DFT results

Formula & Case & Functional & Remark & Coating thickness t (highest atom of the surface before coating to highest atom of the monolayer, H ignored) [Å] \\
\hline
clean copper (111) surface & ordered monolayer of the phosphonic acid C8H19O3P (R-PO(OH)2 → RPO3H* + ½ H2, R = octyl), 5.21 molecules per nm², 2 per cell & rev-vdW-DF2 & this kind of calculation missed its lab check & 12.4 \\
pristine α-Al2O3(0001) & ordered monolayer of the sulfonic acid C6H6O3S (R-SO3H → RSO3* + H*, R = phenyl, H* on a surface anion), 3.41 molecules per nm², 2 per cell & rev-vdW-DF2 & this kind of calculation missed its lab check & 6.2 \\